Simulation summary

| crystal | space group | system | method | result |
|---|---|---|---|---|
| NbTaK2O6 | R3m | under biaxial strain of +2.25% in the (0001) plane | PET-OMat-S (machine-learned potential) | volume 13.9 Å³ per atom |
| Cd2Mg2SeTe3 | C2 | - | HSE06 | calculated band gap 2.30 eV |